Computed values

## W2TiO6 [P-6m2]
MS1 results
density of states within about 0.2 eV of the Fermi level: 0.204 states/eV per atom

## Ga2CrTeO8 [Cmmm]
DFT (r2SCAN) results
theoretical band gap: 0.28 eV

## CoCu [Pm-3m]
DFT-LDA results
density of states within about 0.2 eV of the Fermi level: 0.802 states/eV per atom
mean Fermi velocity: 3.299 10⁵ m/s
spin polarisation near the Fermi level: -74.29 %
largest spin moment on one atom: 1.340 μB

## Ca2LaAg2Ga7 [R-3m]
SevenNet-0 (machine-learned potential) results
lowest optical phonon at the zone centre (negative if imaginary): 47.02 cm⁻¹

## As4Te5 [P21/m]
HSE06+D3 results
theoretical smallest direct gap: 1.545 eV

## MgNiN [P4/mmm]
MACE-MPA-0 (machine-learned potential) results
lowest optical phonon at the zone centre (negative if imaginary): 159.7 cm⁻¹

## TiTaIrNi5 [Pmm2]
hybrid DFT (HSE06) results
volume: 12.2 Å³ per atom

## CaMgPF [P4/nmm]
DFT-LDA results
formation energy: -2.14 eV per atom

## MgPb3Se2Te2 [Cmm2]
HSE06+BSE results
median energy of the optical transitions: 2.657 eV

## Ba4SiGe3N8 [P-4]
DFT (PBEsol) results
theoretical band gap: 2.42 eV

## NiAs-type AlAs [P63/mmc], -2% biaxial strain in the (0001) plane
DFT-LDA results
remark: doubtful
energy relative to the unstrained cell: 6.931 meV/atom

## TaWAl10 [P312]
hybrid DFT (HSE06) results
elastic constant C33: 277.4 GPa
elastic constant C44: 105.7 GPa
Poisson's ratio (Hill average): 0.190
longitudinal speed of sound in a polycrystal: 6.811 km/s
transverse speed of sound in a polycrystal: 4.213 km/s
elastic Debye temperature: 553.7 K

## C4H7BrClNS2 [Cc]
hybrid DFT (HSE06) results
volume: 14.9 Å³ per atom

## Ag7AuCd2Sb [Cm], on the lattice of Ag7AuGa2Sb
DFT (PBEsol) results
theoretical band gap: 0.00 eV

## Sc5Ag4Zn [P4/mmm]
DFT (r2SCAN) results
formation energy: -0.31 eV per atom

## C12H10Cl2ZnN2O4 [P-1]
rVV10 results
remark: doubtful
hole mass (harmonic mean over directions): 1.547 m_e